Compound & System & Functional & Remark & Φ_p (P pointing toward the interface) [eV] \\
\hline
(001) slab of ZrO2 in the polar orthorhombic Pca2_1 phase between the VO2 faces of shorted SrVO3(001) electrodes & 8 cation planes thick, cubic perovskite SrVO3 strained to fit the film, abrupt single-domain model, polarization counted from cubic fluorite & RPBE on r2SCAN+rVV10 geometries & the same calculation in HSE06 missed its lab check; the electrode is strained by up to 6.3%; an electrode reconstructed; sensitive to spin & 1.59 \\